Calculated properties

Q: What does PBE give for TiTaC (space group Cmmm, orthorhombic)?
A: The net magnetic moment is 0.00 μB per atom.